At the r²SCAN+rVV10 level, ZrAlBa2S5 in Cmc21 shows a site moments (Zr) of 0.17 μB.

According to DFT-r2SCAN, VCo3Se2S2 in Cmm2 has a site moments (Se) of 0.00 μB.